DFT results

| Crystal | Symmetry | System | Functional | Remark | Result |
|---|---|---|---|---|---|
| bixbyite indium sesquioxide | Ia3̄ | Al_In, S₆ site of the In sublattice, net charge +2, 1x10^20 defects per cm^3, RTA solution at 300 K, ignoring scattering by free electrons and holes | PBEsol (partly with r²SCAN force constants) + T-matrix and Boltzmann transport | the same calculation in r2SCAN missed its lab check on dopants that give free carriers; the defect's scattering is probably a little low; rough, as an atom is too loosely held to be harmonic | frequency below which phonons contribute 50% of κL 1.2 THz; phonon mean-free-path threshold below which 50% of heat conduction occurs 170 nm |
| amorphous In-Ga oxide (In:Ga = 1:1) | - | O atom (bonded to 2 In and 2 Ga at 1.88 to 2.37 Å), defect-free, quenched sample 3 | LAK on r²SCAN geometries | such values missed their lab check; a learned potential made the glass | C_Q(¹⁷O) -2.18 MHz |
| hafnium dioxide (HfO₂) | Pca2₁ | Agᵢ | r²SCAN with HSE06 band edges | a further charge may be stable; a lower state may be missing; the carriers may be the host's own | highest stable charge state 3 e; lower limit of the stable charge states -1 e |
| gaseous LaH2(NH2) | - | name: amidodihydridolanthanum | ωB97M-V without VV10//ωB97X-D3(BJ) | not checked against measurements | mean static electronic polarizability ⟨α⟩ 10.2 Å³ |